DFT results

Vacancy-assisted iridium migration in tantalum disilicide (TaSi2) (space group No. 180) (on Si's site, paired with a vacancy of Si) was studied in r²SCAN, where its Q_Bader(Ir), lowest-energy state equals -1.30 e, its magnetic moment of the iridium atom in the minimum-energy configuration equals 0 Bohr magnetons, its ΔV_rel (ground state) equals 0.3 Å³, its nearest iridium-silicon separation in the lowest-energy state equals 2.50 Å and its nearest iridium-tantalum separation in the lowest-energy state equals 2.59 Å.
Ir migration by the interstitial mechanism in VN (space group P-6m2) was studied in r²SCAN, where its Bader charge on Ir at the saddle point equals -0.05 e, its magnetic moment of Ir at the transition state equals 0 Bohr magnetons, its relaxation volume at the saddle point equals 25.1 Å³, its nearest iridium-nitrogen distance at the transition state equals 1.81 Å and its nearest iridium-vanadium distance at the transition state equals 2.12 Å.
A surface Ir atom (bonded to 9 Ir, and to C of the adsorbate; 1.2 Å below the adsorbate-free surface's top heavy atom) beside intact adsorbed (1,5-cyclooctadiene)(ethylcyclopentadienyl)iridium on Ir(111), with a quarter layer of O in fcc hollows (2×2) (coverage 0.98 per nm²) was studied in r2SCAN on r2SCAN+rVV10 geometries, where its net Bader charge of the iridium atom in the ground state equals 0.07 e and its net Bader charge of the core-ionized iridium atom, core-hole charge included equals -0.10 e.
interstitial Ir in amorphous Zr2Al2O7 (charge +1, mean over cells) was studied in r²SCAN (remark: a learned potential made the glass), where its Bader atomic charge of Ir at the migration starting point equals 0.48 e, its net spin moment at the start of migration equals 0.0 Bohr magnetons, its nearest-neighbor distance of Ir in the initial state of migration equals 2.04 Å and its strain energy of the amorphous host at the initial state of the hop equals 2.37 eV.
Within r²SCAN, Ir migration by the interstitial mechanism in NiSi2 (space group Fm-3m) is found to have a Bader charge on Ir at the saddle point of -1.92 e, a magnetic moment of Ir at the transition state of 0 Bohr magnetons, a relaxation volume at the saddle point of 18.6 Å³, a nearest iridium-silicon distance at the transition state of 2.24 Å and a nearest iridium-nickel distance at the transition state of 2.46 Å.
Within r²SCAN, interstitial Ir in amorphous La2Hf2O7 (charge +2, mean over cells' lowest sites) (remark: a learned potential made the glass) is found to have a Bader charge on the Ir atom of 0.87 e and a N↑ − N↓ of 1 Bohr magnetons.
Within r²SCAN, an extra Ir atom in low-density amorphous SiO2 (charge 0, mean over cells) (remark: the glass is a bond-switching model) is found to have a Bader atomic charge of Ir at the migration starting point of -0.15 e, a net spin moment at the start of migration of 1 Bohr magnetons, a nearest-neighbor distance of Ir in the initial state of migration of 1.89 Å and a strain energy of the amorphous host at the initial state of the hop of 5.14 eV.
Within r²SCAN, Al3Ir (space group No. 194) (Na3As-type structure) is found to have a q_Bader(Ir), 11-fold Al-coordinated site of -5.71 e, a QTAIM atomic charge of Al at the site neighbouring 3 Ir and 6 Al of 1.96 e and a QTAIM atomic charge of Al at the site neighbouring 4 Ir and 7 Al of 1.87 e.